Task: estimate the DFT-HSE06 result for triclinic Ca3P2O8 in P-1.
Answer: calculated band-gap energy 7.04 eV